formula  space group  case  theory  remark  result
cobalt monosilicide  P213  F interstitial (F_i), most stable site, F next to 2 Si and 2 Co, F taken from HF with release of H2  r2SCAN meta-GGA  not checked against measurements  solution energy E_sol excluding zero-point energy 5.69 eV; E_sol (with ZPE) 5.65 eV
Ru_i in amorphous La2O3  -  charge +3, Fermi level at mid-gap, mean over cells' lowest sites  DD-PBE0 on r2SCAN geometries  not checked against measurements; a learned potential made the glass; the glass settled further in some cells  solution energy relative to an isolated Ru atom -4.93 eV
hydrogenated amorphous silicon nitride (SiN:H) with 20% H (modelled as Si44N62H26)  -  one Ne atom, at one cell's lowest site, centred 2.65 Å from the nearest atom of the undisturbed glass, closest contact Ne to H 2.65 Å  r2SCAN+rVV10  not checked against measurements; the glass is a bond-switching model  E_sol (vs. free gas, < 0 if bound) -0.16 eV; E_sol(with ZPE) − E_sol(without ZPE) 0.01 eV
titanium trialuminide  I4/mmm  substitutional W on the Al site (W_Al), the lowest of the inequivalent sites  r2SCAN meta-GGA  not checked against measurements  defect formation energy of dissolved W, chemical potentials fixed by bulk W and bulk Al 1.25 eV
Zr2Al2O7 in non-crystalline form  -  one H2O molecule, at one cell's lowest site, centred 1.09 Å from the nearest atom of the undisturbed glass, closest contact H to O 1.35 Å  rev-vdW-DF2 on r2SCAN+rVV10 geometries  not checked against measurements; a learned potential made the glass; bonds of the glass change; for the intact gas, which may also react with the glass  E_sol (vs. free gas, < 0 if bound) 0.17 eV
organosilicate glass (SiCOH) with CH2 as a quarter of its bridges (modelled as Si32C16O48H32)  -  one H2 molecule, at one cell's lowest site, centred 2.55 Å from the nearest atom of the undisturbed glass, closest contact H to H 2.56 Å  rev-vdW-DF2 on r2SCAN+rVV10 geometries  not checked against measurements; the glass is a bond-switching model  E_sol (vs. free gas, < 0 if bound) -0.12 eV
RhAl  Pm-3m  O trapped at a vacancy of Rh, O next to 4 Al and 1 Rh, including the vacancy's formation, O taken from H2O with release of H2, removed Rh referred to the pure element  RPBE on rescaled r2SCAN geometries  not checked against measurements  solution energy E_sol excluding zero-point energy 2.54 eV; energy of dissolution (r2SCAN ZPVE included) 2.31 eV
cobalt disilicide  Fm-3m  substitutional Ti on the Co site (Ti_Co)  RPBE on r2SCAN geometries  not checked against measurements  defect formation energy of dissolved Ti, chemical potentials fixed by bulk Ti and bulk Co 2.08 eV
interstitial Cu atom in organosilicate glass (SiCOH) with one methyl per three Si atoms  -  charge 0, mean over cells' lowest sites  DD-PBE0 on r2SCAN geometries  not checked against measurements; the glass is a bond-switching model  solution energy relative to an isolated Cu atom 0.27 eV
tungsten mononitride  Pm-3m  substitutional Co on the N site (Co_N)  r2SCAN meta-GGA  not checked against measurements  dissolution energy of Co with bulk Co and N2 as reference states 2.66 eV
OSG network (SiCOH) of composition Si27C18O45H54 with 1.5 silicon atoms per CH3 group  -  one N2 molecule, at one cell's lowest site, centred 3.12 Å from the nearest atom of the undisturbed glass, closest contact N to H 2.66 Å  PBE0-D3(BJ) on r2SCAN+rVV10 geometries  not checked against measurements; the glass is a bond-switching model  E_sol (vs. free gas, < 0 if bound) -0.27 eV
an extra Mg atom in organosilicate glass (SiCOH) with one methyl group to three Si  -  charge 0, mean over cells' lowest sites  HSE06 on r2SCAN geometries  not checked against measurements; the glass is a bond-switching model  solution energy relative to an isolated Mg atom -0.62 eV
an extra Al atom in amorphous SiOCN with 11% H  -  charge +1, Fermi level at mid-gap, mean over cells' lowest sites  HSE06 on r2SCAN geometries  not checked against measurements; the glass is a bond-switching model  solution energy relative to an isolated Al atom -3.03 eV
Rh_i in amorphous W64B20N16  -  relaxed from the largest voids, mean over sites  r2SCAN meta-GGA  not checked against measurements; a learned potential made the glass  formation energy with μ_Rh = E(bulk Rh) 0.18 eV
titanium aluminide  P4/mmm  N interstitial (N_i), most stable site, N next to 2 Al and 4 Ti, N taken from NH3 with release of H2  RPBE on rescaled r2SCAN geometries  not checked against measurements; run without spin, though r2SCAN would give the crystal moments  solution energy E_sol excluding zero-point energy -0.86 eV; energy of dissolution (r2SCAN ZPVE included) -1.27 eV
ditantalum nitride  P-31m  Ti interstitial (Ti_i)  optB86b-vdW on r2SCAN geometries  not checked against measurements; a lower, disordered structure isn't counted  heat of solution of Ti from bulk titanium 6.75 eV